Calculated properties

W2NbMo (space group P-1, No. 2) was studied in DFT-r2SCAN, where its average distance d_avg from Nb to the 8 nearest atoms equals 2.771 Å.